Computed values

| Crystal | Symmetry | Theory | Stabilisation energy of non-collinear magnetic order with respect to the lowest-energy collinear order [meV per magnetic atom] | Energy gain of noncollinear order at fixed geometry [meV per magnetic atom] | E(lowest coplanar or collinear) − E(noncoplanar) [meV per magnetic atom] | Energy lowering from the trial's own spin structure to the most stable one found, whether collinear or non-collinear [meV per magnetic atom] | net magnetic moment per magnetic atom with unconstrained spin directions [μB] | net magnetization μ₀M with unconstrained spin directions [T] |
|---|---|---|---|---|---|---|---|---|
| Ca2 O7 Ru2 | Fd-3m, no. 227 | r2SCAN meta-GGA | 0.0 | 0.0 | 0.0 | 0.0 | 0.00 | 0.00 |